Calculated properties

CoPdSi2 (No. 123) by GGA-PBEsol → volume 12.1 Å³/atom
NbMo5N6 (No. 12), uniaxial strain ∥ [001]: -3% by r²SCAN → lattice constant a 12.44 Å, lattice constant b 2.896 Å, lattice constant c 7.335 Å, density 9.102 g/cm³, mean distance to the nearest neighbour 2.134 Å, shortest distance from Mo to its first shell of neighbours 2.110 Å